Simulation summary

## Sc4PSeS2 in P2/m, +2% isotropic strain within the (100) plane
PET-OMat-S (machine-learned potential) results
energy difference ΔE with respect to the unstrained lattice: 6.500 meV/atom
avg. in-plane stress (+ = tension): 2.718 GPa

## Au5Ta in P4/mmm, ε_[100] = -1.5%, uniaxial
PET-OMat-S (machine-learned potential) results
energy difference ΔE with respect to the unstrained lattice: 1.019 meV/atom
uniaxial normal stress (compression negative): -1.307 GPa

## CaSiF6 in R-3, [0001] axis strained by +2%, remaining dimensions unchanged
SevenNet-l3i5+D3(BJ) (machine-learned potential) results
energy difference ΔE with respect to the unstrained lattice: 0.892 meV/atom
uniaxial normal stress (compression negative): 1.070 GPa

## Ni4PtCo4 in I4/mmm, ε_[100] = +2.4%, uniaxial
EAM (force field) results
energy difference ΔE with respect to the unstrained lattice: 3.262 meV/atom
uniaxial normal stress (compression negative): 3.661 GPa

## BaSrPbF6 in Imm2, -1% uniaxial strain along [100]
PET-OMat-S (machine-learned potential) results
energy difference ΔE with respect to the unstrained lattice: 0.401 meV/atom
uniaxial normal stress (compression negative): -0.685 GPa

## Ti3Nb2V2N7 in R3m, +1.5% biaxial strain in the (0001) plane
PET-MAD-S 1.6 (machine-learned potential) results
energy difference ΔE with respect to the unstrained lattice: 4.458 meV/atom
avg. in-plane stress (+ = tension): 5.066 GPa

## Mg2C3 in Pnnm, +1% biaxial strain in the (001) plane
PBEsol results
energy difference ΔE with respect to the unstrained lattice: 1.508 meV/atom
avg. in-plane stress (+ = tension): 1.987 GPa

## Nb2CaS6 in C2/m, ε_[100] = -2%, uniaxial
r²SCAN results
energy difference ΔE with respect to the unstrained lattice: 1.502 meV/atom
uniaxial normal stress (compression negative): -0.899 GPa

## MoGe2 in P6_222, +0.75% isotropic strain within the (0001) plane
PET-OMAD-S (machine-learned potential) results
energy difference ΔE with respect to the unstrained lattice: 1.522 meV/atom
avg. in-plane stress (+ = tension): 2.165 GPa

## SnPb4Se2Te3 in Imm2, +1.5% isotropic strain within the (010) plane
GFN1-xTB (tight binding) results
energy difference ΔE with respect to the unstrained lattice: 10.62 meV/atom
avg. in-plane stress (+ = tension): 3.733 GPa

## Al10NiCo3Ti2 in Amm2, ε_[010] = -0.8%, uniaxial
MACE-MPA-0 (machine-learned potential) results
energy difference ΔE with respect to the unstrained lattice: 0.573 meV/atom
uniaxial normal stress (compression negative): -1.683 GPa

## Ir4FeSr2Ge3 in P-4m2, ε_[110] = -1.5%, uniaxial
PET-OMat-S (machine-learned potential) results
energy difference ΔE with respect to the unstrained lattice: 1.807 meV/atom
uniaxial normal stress (compression negative): -2.079 GPa

## Pb2Sn2GeSTe4 in Imm2, +1% isotropic strain within the (001) plane
SevenNet-l3i5 (machine-learned potential) results
energy difference ΔE with respect to the unstrained lattice: 1.862 meV/atom
avg. in-plane stress (+ = tension): 0.901 GPa

## ordered Cd0.4Hg0.4Zn0.2Se in I-4m2, ε_[001] = +2%, uniaxial
Stillinger-Weber (force field) results
energy difference ΔE with respect to the unstrained lattice: 1.790 meV/atom
uniaxial normal stress (compression negative): 1.081 GPa

## ordered HgSe0.75Te0.25 in R3m, -2% isotropic strain within the (0001) plane
CHGNet 0.3.0 (machine-learned potential) results
energy difference ΔE with respect to the unstrained lattice: 1.222 meV/atom
avg. in-plane stress (+ = tension): -0.236 GPa

## ordered Ba0.375Sr0.625TiO3 in P4/mmm, -1.5% isotropic strain within the (110) plane
rigid-ion Morse (force field) results
energy difference ΔE with respect to the unstrained lattice: 6.295 meV/atom
avg. in-plane stress (+ = tension): -5.569 GPa

## Mo2PrSi2C in P4/mmm, -0.75% isotropic strain within the (001) plane
MACE-MPA-0 (machine-learned potential) results
energy difference ΔE with respect to the unstrained lattice: 2.413 meV/atom
avg. in-plane stress (+ = tension): -3.209 GPa

## antiperovskite SnBa3O in Pm-3m, ε_[001] = -1.5%, uniaxial
WC results
energy difference ΔE with respect to the unstrained lattice: 1.576 meV/atom
uniaxial normal stress (compression negative): -1.062 GPa

## CdCu2GeS2Te2 in Fmm2, ε_[001] = +0.75%, uniaxial
PBEsol results
energy difference ΔE with respect to the unstrained lattice: 0.150 meV/atom
uniaxial normal stress (compression negative): 0.306 GPa

## TiZr2S2Se4 in P3m1, +2% isotropic strain within the (0001) plane
rVV10 results
energy difference ΔE with respect to the unstrained lattice: 7.027 meV/atom
avg. in-plane stress (+ = tension): 2.349 GPa

## ordered Pb2Cu2Te0.5S0.5Se2 in P-1, -2.4% isotropic strain within the (100) plane
MACE-MPA-0 (machine-learned potential) results
energy difference ΔE with respect to the unstrained lattice: 3.381 meV/atom
avg. in-plane stress (+ = tension): -0.916 GPa

## NiRh2Cs2S4 in Cmme, -2.4% isotropic strain within the (001) plane
PBEsol results
energy difference ΔE with respect to the unstrained lattice: 5.629 meV/atom
avg. in-plane stress (+ = tension): -1.617 GPa

## CuRhMg2O6 in R3, [11-20] axis strained by +3%, remaining dimensions unchanged
PBEsol results
energy difference ΔE with respect to the unstrained lattice: 6.935 meV/atom
uniaxial normal stress (compression negative): 7.645 GPa

## CaSiP2O8 in C2/c, ε_[001] = -3.6%, uniaxial
PBEsol results
energy difference ΔE with respect to the unstrained lattice: 6.468 meV/atom
uniaxial normal stress (compression negative): -4.986 GPa

## NbZnF6 in Fm-3m, biaxially strained by -1.5% in the (001) plane, cell otherwise fixed
r²SCAN results
energy difference ΔE with respect to the unstrained lattice: 6.426 meV/atom
avg. in-plane stress (+ = tension): -4.053 GPa

## rutile VO2, applied [001]–[100] shear of +1.5%
SevenNet-l3i5 (machine-learned potential) results
remark: doubtful: it relaxed to a cell whose proportions differ from the given one's by over 8%
energy difference ΔE with respect to the unstrained lattice: 0.588 meV/atom
shear component of the stress tensor: 1.220 GPa

## ZrSnPt2Se8 in P1, -1% biaxial strain in the (001) plane
r2SCAN+rVV10 results
energy difference ΔE with respect to the unstrained lattice: 1.440 meV/atom
avg. in-plane stress (+ = tension): -0.925 GPa

## NiRu2Mo in P4/mmm, ε_[100] = -0.8%, uniaxial
SevenNet-l3i5 (machine-learned potential) results
energy difference ΔE with respect to the unstrained lattice: 0.519 meV/atom
uniaxial normal stress (compression negative): -1.503 GPa

## FePSe in P2_1/c, ε_[001] = -1.5%, uniaxial
PBEsol results
energy difference ΔE with respect to the unstrained lattice: 3.658 meV/atom
uniaxial normal stress (compression negative): -5.403 GPa

## normal spinel Al2MgO4, -1.5% isotropic strain within the (110) plane
PBEsol results
energy difference ΔE with respect to the unstrained lattice: 5.607 meV/atom
avg. in-plane stress (+ = tension): -6.037 GPa

## Mo4MnGaSe8 in F-43m, -1% biaxial strain in the (111) plane
CHGNet 0.3.0 (machine-learned potential) results
energy difference ΔE with respect to the unstrained lattice: 1.421 meV/atom
avg. in-plane stress (+ = tension): -1.040 GPa

## PtNiTe10 in C2/m, +2% isotropic strain within the (001) plane
SevenNet-l3i5 (machine-learned potential) results
energy difference ΔE with respect to the unstrained lattice: 3.010 meV/atom
avg. in-plane stress (+ = tension): 0.789 GPa